DFT results

Formula, Symmetry, Method, Remark, Result
tetragonal Ba₂ZrPbO₆, I4/m, vdW-DF-cx, doubtful, hole mass (harmonic mean over directions) 2.886 m_e
monoclinic ordered Al₀.₂₅Ga₀.₇₅Se₀.₅S₀.₅, Pm, r2SCAN+D3(BJ), -, hole mass (harmonic mean over directions) 0.416 m_e; highest zone-centre vibration of the computed cell 429.1 cm⁻¹; energy of mixing from Ga2SeS and Al2SeS in the P2/m structure -12.32 meV/atom
orthorhombic Li₃Nb₂VCo₃Al₃, Imm2, PBEsol, doubtful, hole mass (harmonic mean over directions) 0.372 m_e
monoclinic ordered Ba₁.₅Sr₀.₅ZnAsSb, Pm, HLE17, -, hole mass (harmonic mean over directions) 0.258 m_e
orthorhombic AlInGa₄PAs₅, Pmm2, PBEsol, -, hole mass (harmonic mean over directions) 0.110 m_e; shear modulus (Hill average) 40.38 GPa; Young's modulus (Hill average) 101.5 GPa; highest zone-centre vibration of the computed cell 356.8 cm⁻¹; energy of mixing from In2Ga4PAs5 and Al2Ga4PAs5 in the Pmm2 structure 5.222 meV/atom; Poisson's ratio (Hill average) 0.257
tetragonal Li₂SrSiS₄, I4̄2m, PBEsol, -, hole mass (harmonic mean over directions) 0.737 m_e; shear modulus (Hill average) 25.82 GPa; Young's modulus (Hill average) 65.34 GPa; elastic constant C11 89.90 GPa; elastic constant C12 30.15 GPa
rhombohedral LiScSe₂, R3̄m, LDA, -, hole mass (harmonic mean over directions) 0.373 m_e
CsIrTe2, P-3m1, PBEsol, doubtful: two programs disagree under PBEsol, hole mass (harmonic mean over directions) 1.114 m_e
CaZrGeO5, C2/c, PBEsol, doubtful, hole mass (harmonic mean over directions) 0.947 m_e
Sc2H2O2SeS, Pm, mBEEF, doubtful, hole mass (harmonic mean over directions) 0.790 m_e
trigonal Ba₃ZrSnPbO₉, P3m1, r2SCAN+rVV10, doubtful, hole mass (harmonic mean over directions) 1.184 m_e
InBiS3, C2/m, TASK, -, hole mass (harmonic mean over directions) 0.886 m_e
Ca2Nb2O7, C2/m, PBEsol, doubtful, hole mass (harmonic mean over directions) 1.783 m_e
SrCa2NAs, P4/mmm, mBEEF, -, hole mass (harmonic mean over directions) 0.270 m_e
cubic ordered SrSe₀.₇₅S₀.₂₅, Pm3̄m, OFR2, -, hole mass (harmonic mean over directions) 0.469 m_e; energy of mixing from SrS and SrSe in the Fm-3m structure 9.898 meV/atom
monoclinic HfTi₂O₆, Cm, LDA, -, hole mass (harmonic mean over directions) 1.567 m_e